Mg₂RhAu (Fm3̄m) was studied in PBEsol+DMFT, where its largest lasting moment of a d shell in the paramagnet equals 0.080 μB, its largest instantaneous moment of a d shell equals 0.951 μB and its mass enhancement of the quasiparticles equals 1.081.
Cr-site Au (AuCr) in L12 CrPt₃ (substitution level 1/8) was studied in PBEsol+DMFT, where its largest lasting moment of a d shell in the paramagnet equals 3.539 μB and its largest instantaneous moment of a d shell equals 3.779 μB.
Within PBEsol+DMFT, MgRuIrGe (F4̄3m) is found to have a largest lasting moment of a d shell in the paramagnet of 0.078 μB and a largest instantaneous moment of a d shell of 1.364 μB.
Within PBEsol+DMFT, Ru-site Co (CoRu) in RuAgO₄ (C2/c) (substitution level 1/4) is found to have a largest lasting moment of a d shell in the paramagnet of 0.171 μB and a largest instantaneous moment of a d shell of 1.676 μB.
Within PBEsol+DMFT, ZrTiAs₂Te₂ (Imm2) is found to have a largest lasting moment of a d shell in the paramagnet of 0.000 μB and a largest instantaneous moment of a d shell of 1.607 μB.
C-site Cl (ClC) in Nb₂CN (P6₃/mmc) (substitution level 1/8) was studied in PBEsol+DMFT, where its largest lasting moment of a d shell in the paramagnet equals 0.085 μB and its largest instantaneous moment of a d shell equals 1.645 μB.
Within PBEsol+DMFT, Mn-site Zn (ZnMn) in tau-manganese aluminum (P4/mmm) (substitution level 1/16) is found to have a largest lasting moment of a d shell in the paramagnet of 2.680 μB and a largest instantaneous moment of a d shell of 3.042 μB.
Within PBEsol+DMFT, Cu-site Pd (PdCu) in Pt₇Cu (Fm3̄m) (substitution level 1/4) is found to have a largest lasting moment of a d shell in the paramagnet of 0.103 μB and a largest instantaneous moment of a d shell of 0.735 μB.
Within PBEsol+DMFT, a (001) slab of ScTi₅Co₆ (Immm) (6.3 Å thick layer) is found to have a largest lasting moment of a d shell in the paramagnet of 0.285 μB, a largest instantaneous moment of a d shell of 1.667 μB and a mass enhancement of the quasiparticles of 1.378.
Within PBEsol+DMFT, neutral interstitial O (Oᵢ) in wolframite-type ferric vanadate (24 atoms per supercell) (remark: not the ground state) is found to have a largest lasting moment of a d shell in the paramagnet of 4.612 μB and a largest instantaneous moment of a d shell of 4.653 μB.
Within PBEsol+DMFT, Ca2Cu3O5 (Cmmm) is found to have a largest lasting moment of a d shell in the paramagnet of 0.345 μB, a largest instantaneous moment of a d shell of 0.906 μB and a mass enhancement of the quasiparticles of 3.152.
Within PBEsol+DMFT, Fe₂Ir₃ (R3̄m) is found to have a largest lasting moment of a d shell in the paramagnet of 1.931 μB, a largest instantaneous moment of a d shell of 2.474 μB and a mass enhancement of the quasiparticles of 3.306.
A neutral Al vacancy (VAl) (14-fold site) in LuFe₄Al₈ (I4/mmm) (26 atoms per supercell) was studied in PBEsol+DMFT, where its largest lasting moment of a d shell in the paramagnet equals 1.146 μB and its largest instantaneous moment of a d shell equals 1.996 μB.
Within PBEsol+DMFT, a neutral Ta vacancy (VTa) in Ta₂MnSe₄ (P1̄) (28 atoms per supercell) is found to have a largest lasting moment of a d shell in the paramagnet of 4.172 μB and a largest instantaneous moment of a d shell of 4.247 μB.
A (112̄0) slab of SrRuNiO₆ (P312) (7.5 Å thick layer) was studied in PBEsol+DMFT, where its largest lasting moment of a d shell in the paramagnet equals 1.704 μB and its largest instantaneous moment of a d shell equals 1.852 μB.
HfVBr₆ (P3̄1m) was studied in PBEsol+DMFT, where its largest lasting moment of a d shell in the paramagnet equals 2.937 μB and its largest instantaneous moment of a d shell equals 3.061 μB.